formula & system & theory & remark & intrinsic activation energy of the surface step, from the adsorbed reactant [eV] & apparent activation energy relative to the gas-phase reactant [eV] \\
\hline
the reaction Ru(C6H6)(chd)* → Ru(cyclo[CH2CHCHCHCHCH])(C6H6)* + H* on Ru(10-15) & chd: 1,3-cyclohexadiene & optB88-vdW//rev-vdW-DF2 & the same calculation in rev-vdW-DF2 missed its lab check; DFT didn't follow the whole path & 0.45 & -3.34 \\